Computed values

crystal  space group  system  functional  remark  result
β-Si3N4  -  Zn_Si center, charge 0, spin 1, about Cs symmetry, nucleus: N with 3 Si at 1.73 to 1.76 Å, 2.84 Å from the atom with the most spin, mean of 2 alike  HSE06 hybrid DFT  -  spin-up minus spin-down p occupation in the atom's PAW sphere 0.055 electrons
reaction Ru(Me-amd)2* → Ru(Me-amd)* + Me-amd* on Ru/Si-terminated CsCl-type RuSi(110)  -  Me-amd: N,N'-dimethylacetamidinate  harmonic transition-state theory on optB88-vdW//rev-vdW-DF2  the same calculation in rev-vdW-DF2 missed its lab check on barriers; the barrier may be far too high, as the path may not begin at the reactant's lowest pose  decadic logarithm of the forward rate coefficient in s⁻¹ at 200 °C 3.3; decadic logarithm of the forward rate coefficient in s⁻¹ at 300 °C 5.2; decadic logarithm of the forward rate coefficient in s⁻¹ at 400 °C 6.5; 300 °C reverse rate constant per site at unit coverages, log10(k/s⁻¹) 9.1
gaseous GeCl(NH2)  -  name: amidochlorogermanium  ωB97M-V//ωB97X-D3(BJ)  not checked against measurements  vertical IP 9.96 eV; IP_ad 9.52 eV; EA (vertical) 0.03 eV; adiabatic electron affinity (EA_a) 0.50 eV; vertical electron detachment energy of the anion 1.28 eV
surface reaction CH2OH_ads → CH2_ads + OH_ads over Mo(110)  -  -  r2SCAN+rVV10//rev-vdW-DF2  not checked against measurements  ΔrE for separately adsorbed species -1.83 eV
bare tungsten(110)  -  reaction Ti(NMe2)4 → Ti(NMe2)3* + NMe2* (Ti(NMe2)4 = tetrakis(dimethylamido)titanium), 1.13 nm² cell  RPBE//r2SCAN+rVV10  r2SCAN+rVV10 missed its lab check on barriers  activation energy from the adsorbed state 0.52 eV; transition-state level, with the zero of energy at the separated reactants 0.42 eV
an isolated pair of neutral Sb and La atoms  -  lowest electronic state found, spin-unrestricted  scalar-relativistic PBE0  unlike r2SCAN's  net number of unpaired electrons at 0.6 Å 4
a-Ta2O5 with an OH site density of 4.7 sites/nm²  -  reaction O-[C3H9Si]* + MoO2Cl2 → O-MoOCl2(O[C3H9Si])* at a full inhibitor layer of (dimethylamino)trimethylsilane (bound by SiMe3(NMe2) + H* → SiC3H9* + C2H7N; 3.9 per nm²), 1.27 nm² cell, gas at 10 Pa  transition-state theory on rev-vdW-DF2//r2SCAN+rVV10  not checked against measurements; one patch of a glass that a learned potential made; the slab has a lower form; with estimated vibrations  Arrhenius activation energy of the reaction from the adsorbed state at 400 °C 2.36 eV; log k (base 10, k in s⁻¹) for the surface reaction from the adsorbed state at 400 °C -6.9; log10 of the reverse rate constant in s⁻¹ at 400 °C 1.6; log10 of the one-way (forward) rate per site in s⁻¹ at 400 °C, with no reverse reaction -17.6
single oxygen vacancy with an added NH unit near the amorphous HfO2/amorphous In2O3 heterointerface  -  5.4 Å into the amorphous HfO2 from interface 1  HISS  one site in one model; not checked against measurements  Eb (positive if bound) relative to an isolated NH radical at fixed charge +1 4.63 eV; Eb (positive if bound) relative to an isolated NH radical at fixed charge 0 6.54 eV
polar orthorhombic (Pca21) Hf0.5Zr0.5O2 with Cd on 9.38% of the cation sites and compensating vacancies on 4.69% of the O sites  -  stress-free, one quasi-random Zr15Hf14Cd3O61 cell, single domain, axis 1 the long one and 3 along the polarization as counted from fluorite  r2SCAN+rVV10  not checked against measurements; the polar phase is strongly distorted; a more distorted form of the stress-free polar phase is lower  stiffness matrix element C44 57 GPa; stiffness matrix element C55 49 GPa; stiffness matrix element C66 70 GPa
six-coordinated surface site of ScF3(100)  -  reaction Sc(acac)* + 2 F* → Sc vacancy + ScF2(acac)(g) at a top Sc atom (originally bonded to 6 F), 1.62 nm² cell  rev-vdW-DF2//r2SCAN+rVV10  not checked against measurements; includes a rearrangement of the surface; the vacancy's form may be peculiar to r2SCAN+rVV10  E_des(etch product) 4.26 eV
solid Ru(C5H3BrI)(C5H5) (C5H3BrI has SMILES Brc1c[cH-]cc1I)  -  molecular crystal, space group P212121, 4 formula units per primitive cell, hypothetical packing copied from the Fe analogue  rev-vdW-DF2  -  average Ru-C bond distance 2.181 Å; closest intermolecular I···Br contact 3.52 Å; closest intermolecular C···H contact 2.70 Å; closest intermolecular Br···C contact 3.40 Å; closest intermolecular Ru···C contact 4.38 Å
gaseous InEt  -  name: ethylindium  r2SCAN-D4//ωB97X-D3(BJ)  not checked against measurements  vertical IP 7.07 eV; IP_ad 6.78 eV; EA (vertical) 0.30 eV
InGaZnO4  P2/m  P_O center, with its cations ordered, on the O site with 2 Ga + 2 Zn neighbours at a mean 2.03 Å, net spin 0 μB at charge +1 and 1 μB at charge 0, in a metastable form at charge +1  HSE06 hybrid DFT  one charge is never the lowest (negative U); such energies were too low in their lab check  vertical defect-to-conduction-band transition energy, initial charge 0 2.22 eV; vertical emission energy for radiative capture of a hole by the defect in charge state 0 0.80 eV
unsupported MgO(100) film (NaCl structure, Fm-3m, 7 cation layers)  -  3×3 cell, bare, doped with 1 Ca for Mg per 79 Å² cell, dopants in the second cation layer  one-shot HSE06 on r2SCAN+rVV10 orbitals and geometries  the same calculation in r2SCAN+rVV10 missed its lab check  segregation energy from the film's middle (negative if favorable) -0.037 eV per Ca
gas-phase DI channel e⁻ + SOCl2 → 2e⁻ + SCl2⁺ + O  -  -  r2SCAN-D4//ωB97X-D3(BJ)  not checked against measurements  minimum energy thermochemically required for the reaction at 0 K 13.87 eV
HF on partially silylated alpha-cristobalite SiO2(101) with 2.4 OSiMe3 and 2.4 OH per nm²  -  coverage 0.61 per nm², intact  RPA@PBEsol//r2SCAN+rVV10  not checked against measurements; one of several forms of this termination  adsorption energy (negative if bound) -0.49 eV